Simulation summary

We ran r²SCAN on Ir4La3Sn4 [I-43m, No. 217] and found that its shear modulus μ is 34.2 GPa, its tensile modulus is 94.0 GPa, its Poisson ratio (ν) is 0.37, its theoretical density is 10.5 g cm⁻³, its bulk modulus under hydrostatic loading is 123 GPa and its universal anisotropy factor A_U is 1.2.